DFT results

GGA-PBEsol gives Al-substituting Ir at the [001] symmetric tilt Σ5 (310) grain boundary in CsCl-type IrAl (antisite areal density 1/0.85 nm⁻²) (remark: not checked against measurements) a segregation energy at the most stable site, relative to a substitutional site in bulk IrAl (negative = favorable segregation) of -1.59 eV.